r²SCAN, with independent particles predicts that orthorhombic Co3Al2B2 [Cmmm] (gap: HSE06, wavelength: 248, period: 100, width: 30, height: 200) has a film refractive index at 248 nm of 2.74 and an extinction coefficient k of the film at 248 nm of 1.78.

r²SCAN+rVV10, with independent particles gives orthorhombic Li2Sr3Bi3 [Cmcm] (gap: HSE06, wavelength: 248, period: 100, width: 30, height: 150) a film refractive index at 248 nm of 1.40 and an extinction coefficient k of the film at 248 nm of 2.21.

PBEsol, with independent particles gives Ti2GaN [P63/mmc] (gap: HSE06, wavelength: 248, period: 100, width: 30, height: 150) a film refractive index at 248 nm of 2.54 and an extinction coefficient k of the film at 248 nm of 2.64.

r²SCAN, with independent particles gives Ca6AuGa [P21/m] (gap: HSE06, wavelength: 248, period: 100, width: 30, height: 150) a film refractive index at 248 nm of 1.62 and an extinction coefficient k of the film at 248 nm of 1.14.

r²SCAN with the gap of VASP's G0W0@r²SCAN, with independent particles gives Ni2TiO4 [Fd-3m] (gap: G0W0, wavelength: 248, period: 100, width: 30, height: 150) a film refractive index at 248 nm of 2.69 and an extinction coefficient k of the film at 248 nm of 0.57.

r²SCAN+U+rVV10, with independent particles predicts that trigonal HoCrTeO6 [P-31c] (gap: own, wavelength: 248, period: 100, width: 30, height: 150) has a film refractive index at 248 nm of 2.62 and an extinction coefficient k of the film at 248 nm of 0.23.

r²SCAN, with independent particles gives cubic MgPt3Ga3 [Ia-3d] (gap: HSE06, wavelength: 248, period: 100, width: 30, height: 150) a film refractive index at 248 nm of 1.89 and an extinction coefficient k of the film at 248 nm of 1.97.